Computed values

rhombohedral Al2Au2C3 (R3m, rhombohedral) by DFT-LDA -> E_form 0.9 eV per atom
tetragonal Cd4CuO5 (I4/m, tetragonal) by MACE-MPA-0 (machine-learned potential) -> E_form -1.0 eV per atom
trigonal BiCdSbZn2 (P-3m1, trigonal), -1% (0001) biaxial strain by r2SCAN meta-GGA -> average volume per atom 25 Å^3/atom
rhombohedral InO6ScY2 (R-3, rhombohedral) by DFT (PBEsol) -> CBM effective mass 0.43 m₀
orthorhombic Li2O (Pnma, orthorhombic), uniaxial strain ∥ [001]: +1.5% by HSE06 hybrid DFT -> calculated direct gap Eg,dir 7.395 eV, strain-induced change in total energy 0.470 meV/atom, uniaxial normal stress (compression negative) 1.989 GPa
TiMoSi6C8 (R3m), at 5 GPa by r2SCAN meta-GGA -> a-axis lattice constant 3.086 angstrom, c 62.55 angstrom, volumetric mass density 3.944 g/cm^3, avg. NN distance rNN 1.892 angstrom, shortest Ti nearest-neighbour distance 1.967 angstrom, maximum distance from Ti to its first-shell neighbors 2.090 angstrom
Y2RePt3Si4 (P-4m2) by SevenNet-0 (machine-learned potential) (remark: without LO-TO splitting) -> highest Γ-point phonon frequency 373 1/cm
IrRhZnGa (F-43m) by PET-OMat-S (machine-learned potential) -> modulus of rigidity (Hill average) 86.44 GPa, Hill-averaged Young's modulus 226.1 GPa, elastic stiffness c11 297.1 GPa, elastic stiffness c12 145.6 GPa, elastic stiffness c44 94.41 GPa, isotropic Poisson ratio (VRH) 0.308
monoclinic ordered Ga0.625Al0.375P0.75As0.25 (Cm, monoclinic) by DFT (PBEsol) (remark: doubtful) -> CBM effective mass 0.39 m₀
trigonal Al4In2PSb5 (P3m1, trigonal) by B1WC -> lowest photon energy hν with α ≥ 10 μm⁻¹ 2.679 eV, power reflection coefficient at 589 nm 32.58 %, refractive index at a wavelength of 589 nm 3.652, optical extinction coefficient at a wavelength of 589 nm 0.169, refractive index at a wavelength of 193 nm 1.091, optical extinction coefficient at a wavelength of 193 nm 2.546
tetragonal Au3V2Zn (P4/mmm, tetragonal) by DFT-LDA -> near-Fermi-level density of states (DOS, window half-width ≈ 0.4 eV) 0.967 states/eV per atom, largest on-site spin moment 1.481 Bohr magnetons
cubic CaH6OsSr (F-43m, cubic) by revPBE0 -> calculated energy band gap 4.6 eV
triclinic BGaIn2P4 (P1, triclinic) by PET-OMat-S+D3(BJ) (machine-learned potential) -> average volume per atom 20 Å^3/atom
scheelite-type YVO4 (I41/a), +1.2% biaxial strain in the (100) plane by WC -> calculated energy band gap 2.8 eV [measured: unstrained YVO4 (I41/amd): band gap 3.7 eV (phosphor host, Eu activated)]
orthorhombic GaIn2N4Sb (Amm2, orthorhombic) by r2SCAN meta-GGA -> volumetric mass density 6.720 g/cm^3, avg. NN distance rNN 2.054 angstrom, a-axis lattice constant 3.364 angstrom, b lattice parameter 7.568 angstrom, c 9.263 angstrom, average distance from the Sb site to its 4 nearest neighbors 2.227 angstrom
tetragonal HfN8Si5 (I-4, tetragonal), (001) in-plane biaxial strain of +3%, no out-of-plane cell relaxation by r2SCAN meta-GGA -> calculated direct gap Eg,dir 3.568 eV
monoclinic RhTiV (P2/c, monoclinic), +3% (001) biaxial strain by r2SCAN meta-GGA -> average volume per atom 15 Å^3/atom
TiFe2Ga5 (I4/mmm) by PET-OMat-S (machine-learned potential) -> bulk modulus B 105 GPa
tetragonal Al4CoCr3 (P4/mmm, tetragonal) by DFT (PBEsol) -> near-Fermi-level density of states (DOS, window half-width ≈ 0.2 eV) 0.574 states/eV per atom, DOS spin polarization near EF -13.97 %, largest on-site spin moment 2.444 Bohr magnetons
orthorhombic GeSi2 (Cmcm, orthorhombic) by PET-OMat-S (machine-learned potential) -> average volume per atom 18 Å^3/atom
tetragonal Co4Ti3 (I4/mmm, tetragonal) by PET-OMat-S (machine-learned potential) -> E_form -0.2 eV per atom
monoclinic MnNaO6Si2 (C2/c, monoclinic), AFM, alternating (001) planes by r2SCAN meta-GGA -> calculated direct gap Eg,dir 1.332 eV
YRh2InGe (P4/nmm) by HSE06 hybrid DFT (remark: doubtful: it includes the strain energy of another functional's geometry) -> E_form -1.0 eV per atom
tetragonal Al4Ge2PtSc2 (I4/mmm, tetragonal) by r2SCAN meta-GGA -> near-Fermi-level density of states (DOS, window half-width ≈ 0.2 eV) 0.365 states/eV per atom